{"formula": "underdense amorphous InGaZnO4 of density 4.75 g/cm³", "case": "H atom (neighbours Ga at 1.53 Å (which has 3 O); nearest O at 2.75 and 2.85 Å) at an O vacancy holding one H (charge -1; as H on metal; the missing O was bonded to 1 In, 1 Ga and 1 Zn; nearest metals In at 2.0 Å, Zn at 2.0 Å, Ga at 2.0 Å, Ga at 3.0 Å and Zn at 3.7 Å)", "xc": "DFT-r2SCAN", "remark": "such values missed their lab check, which had only other elements; a learned potential made the glass; it may ionize in a larger cell; metals trap two of the electrons, and in HSE06 such forms are almost never as stable as charge +1", "²H QCC (C_Q) [MHz]": 0.084, "η_Q": 0.05}
{"formula": "rearranged form of α-cristobalite SiO2(101) with NH2, after replacing 3.7 NH2 per nm² by Cl", "case": "reaction NH2(surface) + 1/2 Cl2(g) → Cl(surface) + 1/2 N2(g) + H2(g), 1.63 nm² cell", "xc": "RPBE//r²SCAN+rVV10", "remark": "not checked against measurements; the surface is metastable, as it has a lower form", "average reaction energy from zero to this coverage [eV]": -0.44}